Simulation summary

r2SCAN predicts that Cu6 Mg12 Rh1 (Im$\bar{3}$, No. 204) has an electric field gradient (EFG) V$_{zz}$ at magnesium nuclei of 1.32 ×10²¹ V/m², an asymmetry parameter η of the Mg EFG tensor of 0.93, a magnitude of C$_Q$(Mg) of 6.34 MHz, a highest ν$_{NQR}$(Mg) of 1.70 MHz, an electric field gradient (EFG) V$_{zz}$ at rhodium nuclei of 0.00 ×10²¹ V/m² and an electric field gradient (EFG) V$_{zz}$ at copper nuclei of 1.37 ×10²¹ V/m².
r2SCAN predicts that Ca1 Hf1 S6 Sc2 (R3, No. 146) has an electric field gradient (EFG) V$_{zz}$ at calcium nuclei of 1.00 ×10²¹ V/m², an asymmetry parameter η of the Ca EFG tensor of 0.00, a magnitude of C$_Q$(Ca) of 0.987 MHz, a highest ν$_{NQR}$(Ca) of 0.211 MHz, an electric field gradient (EFG) V$_{zz}$ at hafnium nuclei of -0.47 ×10²¹ V/m² and an asymmetry parameter η of the Hf EFG tensor of 0.00.